Calculated properties

According to CCSD(T)//PBE0-D3(BJ), the gas-phase reaction NiCl2(OH2) → NiCl2 + H2O (remark: the program warned about an electronic state) has a bond dissociation enthalpy at 298 K of 76.4 kJ/mol.
According to CCSD(T)//PBE0-D3(BJ), the gas-phase reaction Cr(CO)3 → Cr(CO)2 + CO (remark: a ground state's spin is unsure; the program warned about an electronic state) has a bond dissociation enthalpy at 298 K of 124.7 kJ/mol.